Computed values

At the r2SCAN level, Ca4Ag4Bi3Sb [Pm] shows a mixing energy relative to CaAgSb and CaAgBi in the Pnma structure of 1.798 meV per atom.